{"formula": "gaseous TeCl(OEt)", "case": "name: chloro(ethoxo)tellurium", "xc": "ωB97M-V//ωB97X-D3(BJ)", "Te 5p component of the MO hosting the attached electron after geometry relaxation of the anion [%]": 86, "Cl 3p component of the MO hosting the attached electron after geometry relaxation of the anion [%]": 9, "r_rms of the extra electron's orbital in the relaxed anion [Å]": 1.8}
{"formula": "SiCl2F adsorbate on the Si termination of hexagonal MoSi2(10-11)", "xc": "rev-vdW-DF2", "shortest Si-Mo distance (adsorbate Si, surface Mo) [Å]": 2.56, "intra-adsorbate F–Si bond length [Å]": 1.65, "length of the longest Si-Cl bond within the adsorbed species [Å]": 2.13}
{"formula": "adsorbed CH3 species on the N-terminated (10-11) facet of ε-phase TaN", "xc": "RPBE//rev-vdW-DF2", "remark": "the same calculation in rev-vdW-DF2 missed its lab check", "adsorption energy E_ads (negative = bound) [eV]": -2.31, "formation energy w.r.t. CH4(g) + H2(g) [eV]": 0.06}
{"formula": "(0001)-oriented 4H-SiC with a single OH attached to every outermost silicon atom", "case": "Hf atom (bonded to 4 Br, and to 3 O of the surface) of intact adsorbed HfBr4, 1.02 nm⁻² coverage", "xc": "HSE06 ΔSCF on r²SCAN+rVV10 geometries", "remark": "not checked against measurements; an idealized termination; less sure for a transition metal in a compound", "Hf 4f7/2 core-level shift with respect to Hf bound to 4 Br atoms in gaseous HfBr4 [eV]": -2.06}
{"formula": "bixbyite In2O3", "sg": "Ia-3", "case": "Ru on In's site, charge +2, spin 3/2, on the In site with 6 O at a mean 2.18 Å, about S6 symmetry, nucleus: In with 6 O at 2.10 to 2.33 Å, 3.36 Å from the atom with the most spin, mean of 6 alike", "xc": "r²SCAN on HSE06 geometries", "remark": "the isotropic part lacks core polarization", "¹¹⁵In isotropic hyperfine constant [MHz]": 37.0, "axial hyperfine parameter b for indium-115 (with A∥ = a + 2b) [MHz]": 2.64}
{"formula": "*CH3NH → *CH3N + *H on the Ni/Si-terminated NiSi(111) facet", "xc": "harmonic transition-state theory on optB88-vdW//rev-vdW-DF2", "remark": "the same calculation in rev-vdW-DF2 missed its lab check on barriers", "200 °C forward rate constant, log10(k/s⁻¹)": 5.3, "300 °C forward rate constant, log10(k/s⁻¹)": 6.4, "400 °C forward rate constant, log10(k/s⁻¹)": 7.3, "log10 of the site-normalized backward rate constant in s⁻¹ at unit coverages, 300 °C": 3.7}
{"formula": "gaseous AlCl(dmp)", "case": "name: chloro(3-dimethylaminopropyl)aluminium", "xc": "ωB97M-V//ωB97X-D3(BJ)", "remark": "not checked against measurements", "EA_ad [eV]": 0.87}
{"formula": "reaction RuH(CO)2(g) + e⁻ → Ru(CO)2⁺(g) + H⁻(g) + e⁻", "xc": "B2GP-PLYP-D3(BJ)//ωB97X-D3(BJ)", "remark": "not checked against measurements", "reaction threshold energy from thermochemistry at 0 K [eV]": 9.67}
{"formula": "gas-phase reaction Ru(C6H6)(cod) → Ru(cod) + C6H6", "case": "cod: 1,5-cyclooctadiene", "xc": "a collision-limit estimate on r²SCAN-D4//PBE0-D3(BJ)", "remark": "not checked against measurements", "log10(k∞,max/s⁻¹) at 200 °C": -7.5, "log10(k∞,max/s⁻¹) at 300 °C": -2.9, "log10(k∞,max/s⁻¹) at 400 °C": 0.4}
{"formula": "amorphous InGaZnO_x (In/Ga/Zn molar ratio 3/2/1)", "case": "O atom (bonded to 1 In and 2 Ga at 1.83 to 2.12 Å), quenched structure 1, no defects", "xc": "HSE06 on r²SCAN geometries", "remark": "such values missed their lab check; a learned potential made the glass", "¹⁷O C_Q [MHz]": 3.56}
{"formula": "an O vacancy with added F near the interface of amorphous SiO2 on amorphous InGaZnO4 (model 2)", "case": "3.2 Å into the amorphous InGaZnO4 from interface 1", "xc": "r²SCAN", "remark": "one site in one model; a nearby site is lower; a lower state of another sort isn't counted; a lower structure may be missing; includes a wider rearrangement of the stack; not checked against measurements", "DFT reaction energy of passivation against F2 molecules, E_F at mid-gap in amorphous InGaZnO4 (negative values exothermic) [eV]": -5.30, "DFT reaction energy of HF passivation with 1/2 H2 by-product, E_F at mid-gap in amorphous InGaZnO4 (negative values exothermic) [eV]": -2.48}
{"formula": "the reaction CHCCHO* → CHCCO* + H* on Cu(111)", "xc": "optB88-vdW//rev-vdW-DF2", "remark": "the same calculation in rev-vdW-DF2 missed its lab check", "activation energy (E_a) relative to the adsorbed reactant state [eV]": 1.20, "apparent activation barrier, referenced to the gas-phase reactant [eV]": -0.47}